Computed values

According to r2SCAN, S28Si4SnY12 [P1] has a volume of 21.4 Å³ per atom.
At the r2SCAN level, BaPaUO6 (barium protactinium uranium oxide) [P-31c] shows a volume of 18.4 Å³ per atom.
At the r2SCAN level, LiBaSmS3 (lithium barium samarium sulfide) [Pnma] shows a volume of 24.6 Å³ per atom.
At the r2SCAN level, the Y-Mg-Pt compound YMgPt [Pnma] shows a volume of 21.2 Å³ per atom.